Computed values

With DFT (r2SCAN), we obtain for hexagonal Sc4SnC2Sb (P-6m2, No. 187) an electrons per atom (filled shells, Sc 3d) of 1.8, an electrons per atom (filled shells, Sn 5s) of 1.5, a band centre from the Fermi level (filled shells, Sn 5s) of -7.08 eV, an electrons per atom (filled shells, Sn 5p) of 2.9, a band centre from the Fermi level (filled shells, Sn 5p) of -2.33 eV and an electrons per atom (filled shells, C 2p) of 3.5.
With r2SCAN+rVV10, we obtain for monoclinic LiInTeS (Cc, No. 9) an electrons per atom (filled shells, In 5s) of 1.0, a band centre from the valence band top (filled shells, In 5s) of -5.88 eV, an electrons per atom (filled shells, In 5p) of 1.6, an electrons per atom (filled shells, Te 5s) of 1.7, a band centre from the valence band top (filled shells, Te 5s) of -10.24 eV and an electrons per atom (filled shells, Te 5p) of 4.6.
With DFT (r2SCAN), we obtain for LaY2Pd2Al7 (R-3m) an electrons per atom (filled shells, La 5d) of 2.2, a band centre from the Fermi level (filled shells, La 5d) of -2.28 eV, an electrons per atom (filled shells, La 4f) of 0.2, a band centre from the Fermi level (filled shells, La 4f) of -2.06 eV, an electrons per atom (filled shells, Y 4d) of 2.2 and a band centre from the Fermi level (filled shells, Y 4d) of -1.76 eV.
With r2SCAN+rVV10, we obtain for monoclinic C5H3N3O2 (P21/c, No. 14) an electrons per atom (filled shells, C 2p) of 2.2, a band centre from the valence band top (filled shells, C 2p) of -5.59 eV, an electrons per atom (filled shells, H 1s) of 0.5, a band centre from the valence band top (filled shells, H 1s) of -7.21 eV, an electrons per atom (filled shells, O 2p) of 4.6 and a band centre from the valence band top (filled shells, O 2p) of -3.09 eV.
Calculations on Sc4Mg3Cu (P4/mmm) with DFT (r2SCAN) yield an electrons per atom (filled shells, Sc 3d) of 2.0, a band centre from the Fermi level (filled shells, Sc 3d) of -1.21 eV, an electrons per atom (filled shells, Cu 3d) of 9.7 and a band centre from the Fermi level (filled shells, Cu 3d) of -3.51 eV.
With DFT (r2SCAN), we obtain for tetragonal Ca2CuAg (P4/mmm, No. 123) an electrons per atom (filled shells, Cu 3d) of 9.9, a band centre from the Fermi level (filled shells, Cu 3d) of -2.82 eV, an electrons per atom (filled shells, Ag 4d) of 9.9 and a band centre from the Fermi level (filled shells, Ag 4d) of -5.11 eV.
With DFT (r2SCAN), we obtain for orthorhombic Y2Pt4Ga3 (Cmce, No. 64) an electrons per atom (filled shells, Y 4d) of 2.0, a band centre from the Fermi level (filled shells, Y 4d) of -3.11 eV, an electrons per atom (filled shells, Pt 5d) of 9.0, a band centre from the Fermi level (filled shells, Pt 5d) of -3.76 eV, an electrons per atom (filled shells, Ga 4s) of 1.1 and a band centre from the Fermi level (filled shells, Ga 4s) of -7.36 eV.
With DFT (r2SCAN), we obtain for monoclinic ErCrO4(OH) (P21/c, No. 14) an electrons per atom (filled shells, Er 5d) of 1.1, a band centre from the valence band top (filled shells, Er 5d) of -2.97 eV, an electrons per atom (filled shells, Cr 3d) of 3.9, a band centre from the valence band top (filled shells, Cr 3d) of -3.81 eV, an electrons per atom (filled shells, O 2p) of 4.7 and a band centre from the valence band top (filled shells, O 2p) of -2.25 eV.
With r2SCAN+rVV10, we obtain for monoclinic CsLuCuSe3 (P21/m, No. 11) an electrons per atom (filled shells, Cs 5p) of 6.0, a band centre from the Fermi level (filled shells, Cs 5p) of -8.13 eV, an electrons per atom (filled shells, Lu 5d) of 2.0, an electrons per atom (filled shells, Lu 4f) of 14, a band centre from the Fermi level (filled shells, Lu 4f) of -4.06 eV and an electrons per atom (filled shells, Cu 3d) of 9.6.
Calculations on A-site-ordered perovskite SmCu3Fe4O12 with r2SCAN+U yield an electrons per atom (filled shells, O 2p) of 5.0 and a band centre from the valence band top (filled shells, O 2p) of -2.96 eV.
With r2SCAN+rVV10, we obtain for monoclinic K4HBrCl2 (P2/m, No. 10) an electrons per atom (filled shells, K 3p) of 6.0, a band centre from the valence band top (filled shells, K 3p) of -12.95 eV, an electrons per atom (filled shells, H 1s) of 1.6, a band centre from the valence band top (filled shells, H 1s) of -0.16 eV, an electrons per atom (filled shells, Br 4p) of 5.8 and a band centre from the valence band top (filled shells, Br 4p) of -2.22 eV.
Calculations on tetragonal LaRhCuAl2 (P4/nmm, No. 129) with DFT (r2SCAN) yield an electrons per atom (filled shells, La 5d) of 2.2, a band centre from the Fermi level (filled shells, La 5d) of -2.43 eV, an electrons per atom (filled shells, La 4f) of 0.2, a band centre from the Fermi level (filled shells, La 4f) of -1.85 eV, an electrons per atom (filled shells, Rh 4d) of 8.4 and a band centre from the Fermi level (filled shells, Rh 4d) of -2.75 eV.